We ran DFT (PBEsol) on ordered Rb0.25K0.75Bi2 [P-4m2] and found that its energy of mixing from KBi2 and RbBi2 in the Fd-3m structure is 0.724 meV/atom.